Simulation summary

compound, case, functional, remark, Bader charge on the attacked B atom [e], Bader charge on the leaving O atom [e], Bader charge of the molecule's attacking hydrogen [e], net Bader charge on the transferring H [e]
borophosphosilicate glass with three B and two P to 14 Si (modelled as Si28B6P4O75), "reaction B-O + H2 → B-H + H-O of one molecule with one B-O bond, at one 1.36 Å bond picked for a low product, with the attacked B bonded to 3 O, and the leaving O to 1 B and 1 Si at an angle of 149° to the bond, in the product", r2SCAN+rVV10, the glass is a bond-switching model; other bonds change too, 2.22, -1.48, -0.60, 0.66